Ba2TiZrO6 [Fm-3m], Sb substituting for Zr, 1 in 4
functional: PBEsol
unit cell dimension a: 8.162 Å
⟨d<sub>NN</sub>⟩ (dopant site, 6-fold coordination): 2.067 Å
relative change in volume per atom: -0.168 %

Ga1 In1 Se1 Te1 [P3m1, no. 156], neutral vacant Te site (next to 3 Ga), 32-atom cell, from the pure elements
functional: PBE+D3(BJ)
formation enthalpy: 2.57 eV